{"formula": "Cd2SSe", "sg": "P3m1", "xc": "MS2", "remark": "doubtful: it includes the strain energy of another functional's geometry", "formation energy [eV/atom]": -0.6}